| Crystal | System | Theory | Remark | Result |
|---|---|---|---|---|
| gaseous AgBr | name: silver monobromide | CCSD(T)//ωB97X-D3(BJ) | not checked against measurements | vertical electron affinity (VEA) 1.49 eV; electron affinity (adiabatic) 1.58 eV; anion VDE 1.70 eV |
| gaseous Ni(EtCp) | name: (ethylcyclopentadienyl)nickel | CCSD(T)//ωB97X-D3(BJ) | not checked against measurements | vertical electron affinity (VEA) 0.73 eV |